Q: What does HSE06 give for O on Pd(111) under +5% strain?
A: The ΔE_ads(O, θ = 1/4 ML) is -1.54 eV and the Φ(1/4 ML) − Φ(clean) is 0.68 eV.